Computed values

[r²SCAN] hexagonal Na3Bi (P63/mmc): density = 3.775 g/cm³, mean distance to the nearest neighbour = 3.167 Å, lattice constant a = 5.416 Å, mean distance from the Bi site to its 11 nearest neighbours = 3.353 Å; vs observed: density = 3.7 g/cm³ (hexagonal, calculated density), a = 5.45, c = 9.66 Å (Na3As type)
[GGA-PBE] TiWAl₂Ni₂ (Imm2): density = 8.256 g/cm³, mean distance to the nearest neighbour = 2.539 Å, lattice constant a = 4.808 Å, lattice constant b = 4.987 Å, lattice constant c = 6.761 Å, mean distance from the Ni site to its 12 nearest neighbours = 2.641 Å
[GGA-PBE] PdNiIn₂ (P2₁/m): density = 9.309 g/cm³, mean distance to the nearest neighbour = 2.680 Å, lattice constant a = 5.434 Å, lattice constant b = 4.394 Å, lattice constant c = 5.908 Å, β of the conventional cell = 93.10 °
[GGA-PBEsol] HfGe3O8 (Pm): density = 5.278 g/cm³, mean distance to the nearest neighbour = 1.810 Å, lattice constant a = 5.190 Å, lattice constant b = 3.780 Å, lattice constant c = 8.410 Å, β of the conventional cell = 90.47 °
[GGA-PBE] MgZn₂O₃ (C222₁): density = 4.566 g/cm³, mean distance to the nearest neighbour = 1.991 Å, lattice constant a = 4.598 Å, lattice constant b = 13.88 Å, lattice constant c = 4.629 Å
[GGA-PBEsol] Ta₃Ge (Pm-3m): density = 15.17 g/cm³, mean distance to the nearest neighbour = 2.877 Å, lattice constant a = 4.069 Å, mean distance from the Ta site to its 12 nearest neighbours = 2.877 Å; vs observed: Ta3Ge (Fe3P type, I-4): density = 14.83 g/cm³ (X-ray density, X-ray powder diffraction)
[PBE+D3(BJ)] BiSb₃Se₆ (R3m): density = 6.531 g/cm³, mean distance to the nearest neighbour = 2.850 Å, lattice constant a = 4.054 Å, lattice constant c = 56.17 Å, mean distance from the Se site to its first shell of neighbours = 2.909 Å
[r²SCAN] Cd₃ZnSe₄ (R-3m): density = 6.808 g/cm³, mean distance to the nearest neighbour = 2.780 Å, lattice constant a = 3.950 Å, lattice constant c = 38.92 Å, mean distance from the Zn site to its 6 nearest neighbours = 2.706 Å
[GGA-PBEsol] Cr₃Ge (Pm-3m): density = 7.986 g/cm³, mean distance to the nearest neighbour = 2.561 Å, lattice constant a = 3.622 Å, mean distance from the Cr site to its 12 nearest neighbours = 2.561 Å; vs observed: Cr3Ge (cubic, Pm-3n): density = 7.68 g/cm³ (theoretical)
[LDA] SrFe2HfO6 (P4/mmm): density = 8.033 g/cm³, mean distance to the nearest neighbour = 1.972 Å, lattice constant a = 3.648 Å, lattice constant c = 7.361 Å, mean distance from the Hf site to its 12 nearest neighbours = 2.440 Å
[GGA-PBE] MgCd₃S₂Te₂ (P3m1): density = 4.692 g/cm³, mean distance to the nearest neighbour = 2.633 Å, lattice constant a = 4.401 Å, lattice constant c = 14.37 Å, mean distance from the Cd site to its 4 nearest neighbours = 2.747 Å
[GGA-PBE] SnSi3 (R3m): density = 3.514 g/cm³, mean distance to the nearest neighbour = 2.430 Å, lattice constant a = 4.071 Å, lattice constant c = 20.04 Å, mean distance from the Sn site to its 4 nearest neighbours = 2.567 Å
[GGA-PBE] GaYBi₂ (P3m1): density = 6.080 g/cm³, mean distance to the nearest neighbour = 2.869 Å, lattice constant a = 4.719 Å, lattice constant c = 8.166 Å, mean distance from the Bi site to its 4 nearest neighbours = 2.953 Å
[GGA-PBE] AgLiO (P6₃/mmc): density = 6.187 g/cm³, mean distance to the nearest neighbour = 2.142 Å, lattice constant a = 3.236 Å, lattice constant c = 7.743 Å, mean distance from the Ag site to its 12 nearest neighbours = 2.690 Å
[r²SCAN] HfTiC₂ (Cm): density = 9.137 g/cm³, mean distance to the nearest neighbour = 2.209 Å, lattice constant a = 10.04 Å, lattice constant b = 4.507 Å, lattice constant c = 6.358 Å, β of the conventional cell = 108.4 °
[PBE+D3(BJ)] TiReS2Te2 (P-6m2): density = 7.251 g/cm³, mean distance to the nearest neighbour = 2.576 Å, lattice constant a = 3.384 Å, lattice constant c = 12.78 Å, mean distance from the Ti site to its 6 nearest neighbours = 2.740 Å
[GGA-PBEsol] Au (I4/mmm): density = 18.75 g/cm³, mean distance to the nearest neighbour = 2.849 Å, lattice constant a = 3.471 Å, lattice constant c = 2.895 Å, mean distance from the Au site to its 14 nearest neighbours = 3.034 Å; vs observed: Au (fc cubic, Fm-3m): density = 19.3 g/cm³ (293 K)
[r²SCAN] cubic AlLaO₃ (Pm-3m): density = 6.539 g/cm³, mean distance to the nearest neighbour = 2.050 Å, lattice constant a = 3.787 Å, mean distance from the La site to its 12 nearest neighbours = 2.678 Å; vs observed: a = 3.78 Å (perovskite); AlLaO3 (pseudocubic perovskite, R-3c): density = 6.51 g/cm³ (single crystal, 298 K)
[r²SCAN] Nb₅As₆ (P6₃/mcm): density = 7.313 g/cm³, mean distance to the nearest neighbour = 2.598 Å, lattice constant a = 6.271 Å, lattice constant c = 12.19 Å, mean distance from the As site to its 5 nearest neighbours = 2.617 Å
[GGA-PBEsol] Sb (I41/amd): density = 7.162 g/cm³, mean distance to the nearest neighbour = 3.083 Å, lattice constant a = 5.957 Å, lattice constant c = 3.182 Å, mean distance from the Sb site to its 6 nearest neighbours = 3.116 Å; vs observed: Sb (A7, R-3m): density = 6.62 g/cm³
[GGA-PBE] LaFe₂Ge₂ (I4/mmm): density = 7.526 g/cm³, mean distance to the nearest neighbour = 2.535 Å, lattice constant a = 4.143 Å, lattice constant c = 10.18 Å, mean distance from the Ge site to its 4 nearest neighbours = 2.354 Å; vs observed: a = 4.11, c = 10.581 Å (CeAl2Ga2 type)
[GGA-PBE] cubic Li₂S, (110)-plane biaxial strain: +3.6%: density = 1.557 g/cm³, mean distance to the nearest neighbour = 2.481 Å, shortest distance from Li to its first shell of neighbours = 2.481 Å, longest distance from Li to its first shell of neighbours = 2.552 Å, strain normal to the (110) plane = -1.470 %; vs observed: unstrained Li2S (Fm-3m): density = 1.66 g/cm³ (given as specific gravity)
[GGA-PBEsol] Y₂GaAlO₆ (P-6m2): density = 5.136 g/cm³, mean distance to the nearest neighbour = 1.959 Å, lattice constant a = 3.477 Å, lattice constant c = 11.44 Å, mean distance from the Y site to its 6 nearest neighbours = 2.249 Å
[GGA-PBEsol] LiDyPd₄ (F-43m), (001)-plane biaxial strain: -2.25%: density = 9.817 g/cm³, mean distance to the nearest neighbour = 2.715 Å, shortest distance from Pd to its first shell of neighbours = 2.558 Å, longest distance from Pd to its first shell of neighbours = 2.634 Å, strain normal to the (001) plane = 2.349 %
[GGA-PBEsol] SrTiO₃ (P4mm): density = 5.146 g/cm³, lattice constant a = 3.894 Å, mean distance from the Sr site to its 8 nearest neighbours = 2.736 Å; vs observed: SrTiO3 (perovskite, Pm-3m): density = 5.12 g/cm³ (from unit-cell volume)
[r²SCAN] TaZr3C2Ge2 (Cmm2): density = 6.388 g/cm³, mean distance to the nearest neighbour = 2.205 Å, lattice constant a = 7.132 Å, lattice constant b = 7.151 Å, lattice constant c = 6.361 Å, mean distance from the Ta site to its 4 nearest neighbours = 2.325 Å
[GGA-PBEsol] MgNbO3 (Pm-3m): density = 4.450 g/cm³, mean distance to the nearest neighbour = 2.139 Å, lattice constant a = 3.950 Å, mean distance from the Mg site to its 12 nearest neighbours = 2.793 Å
[GGA-PBE] In₄AlAs₅ (R3m): density = 5.045 g/cm³, mean distance to the nearest neighbour = 2.614 Å, lattice constant a = 4.311 Å, lattice constant c = 52.82 Å, mean distance from the As site to its 4 nearest neighbours = 2.641 Å
[GGA-PBE] SnGeO₄ (Cmmm): density = 6.335 g/cm³, mean distance to the nearest neighbour = 1.952 Å, lattice constant a = 6.527 Å, lattice constant b = 6.645 Å, lattice constant c = 3.087 Å, mean distance from the Sn site to its 6 nearest neighbours = 2.071 Å
[GGA-PBE] Sc2GeSnO6 (R3): density = 4.889 g/cm³, mean distance to the nearest neighbour = 2.091 Å, lattice constant a = 5.474 Å, lattice constant c = 14.81 Å, mean distance from the Ge site to its 3 nearest neighbours = 2.203 Å
[GGA-PBE] In₂AlN₂Sb (I-4m2): density = 5.960 g/cm³, mean distance to the nearest neighbour = 2.232 Å, lattice constant a = 3.267 Å, lattice constant c = 21.22 Å, mean distance from the N site to its 4 nearest neighbours = 2.052 Å
[r²SCAN] MnAl2O4 spinel (Fd-3m) (remark: not the ground state): density = 4.172 g/cm³, mean distance to the nearest neighbour = 1.936 Å, lattice constant a = 8.196 Å, mean distance from the Al site to its 6 nearest neighbours = 1.924 Å; vs observed: density = 4.03 g/cm³ (galaxite), a = 8.258 Å (galaxite, spinel, 298 K, X-ray diffraction)